| compound | symmetry | case | theory | remark | result |
|---|---|---|---|---|---|
| Cs<sub>2</sub>BeO<sub>2</sub> | No. 139 | - | r2SCAN | - | mass density 4.18 g cm⁻³; E<sub>coh</sub> per atom 4.03 eV/atom |
| Cu2Ru2O5 | P21 | - | r2SCAN | - | mass density 6.96 g cm⁻³; signed distance to the hull of all other phases (positive above) 57 meV/atom; E<sub>coh</sub> per atom 4.75 eV/atom; N(E<sub>F</sub>) 0.34 per eV per atom |
| WBe<sub>2</sub>C<sub>2</sub> | No. 164 | - | r2SCAN | - | V/N 8.2 Å³/atom |
| ThFe | No. 63 | double counting: fixed, bands: r2scan, kelvin: 600 | r2SCAN+DMFT at 600 K with a fixed double counting | - | magnetic-ion contribution to the states at the poorer edge of the DMFT gap (0 if there is no gap or a wide band sets it) 0.00 % |
| SrGe<sub>2</sub>VO<sub>6</sub> | No. 60 | - | r2SCAN+U | - | max. atomic moment 2.25 μB; magnetisation μ<sub>0M</sub> 0.00 T; energy of the lowest non-ferromagnetic order relative to the ferromagnetic state -40 meV per magnetic atom |
| Ca<sub>2</sub>CuFeO<sub>3</sub>S | No. 129 | - | HSE06 | - | calculated bandgap 2.55 eV |
| Sn<sub>3</sub>GeS<sub>4</sub> | No. 146 | - | r2SCAN+rVV10 | - | enthalpy of formation -0.41 eV/atom |
| SrSc2O2 | Pmmn | - | r2SCAN | - | mass density 3.41 g cm⁻³; signed distance to the hull of all other phases (positive above) 78 meV/atom; E<sub>coh</sub> per atom 5.60 eV/atom; N(E<sub>F</sub>) 0.49 per eV per atom |
| La2CoIrO6 | P21/c | - | r2SCAN+U | not an altermagnet | transport spin polarization for the optimal current direction 0.00 %; largest altermagnetic splitting between spin-up and spin-down bands 0.00 eV; avg. altermagnetic splitting ΔE<sub>avg</sub> 0.000 eV |
| SrCoSb<sub>2</sub>S<sub>5</sub> | No. 2 | - | r2SCAN | - | total magnetic moment per atom 0.00 μ_B/atom |
| Hf3PtC2 | P63/mmc | (10-10) surface | r2SCAN | - | specific surface energy 1.98 J/m² |
| dysprosium vanadate | No. 141 | - | the RPA on two polymorphs | - | random-phase approximation (RPA) correction to the energy with respect to the initial structure 0.0 meV/atom; RPA energy relative to the starting structure 0.0 meV/atom |